According to DFT-PBEsol, Mo₂Co₃Cu (R3̄m, rhombohedral) has a formation energy of 0.10 eV per atom.
According to HISS, Sn₃S₂I₂ (C2/m, monoclinic) has a volume of 34.7 Å³ per atom.
At the DFT-HSE06 level, ScSbS2 (P1) shows a formation energy of -1.35 eV per atom.
According to DFT-r2SCAN, Cd₄TaNbN₆ (C2, monoclinic) (remark: without LO-TO splitting) has a highest zone-center phonon of 776 cm⁻¹.